Q: What does DFT (LDA) give for ZnCdO2 (P-6m2, hexagonal) (remark: doubtful: the cell and its end members may not have kept one structure)?
A: The mixing energy relative to CdO and ZnO in the P63/mmc structure is 128.8 meV/atom.